According to DFT (LDA), CsRb3WSeO6 [P3] has an energy of mixing from Cs4WSeO6 and Rb4WSeO6 in the P3 structure of 7.570 meV/atom.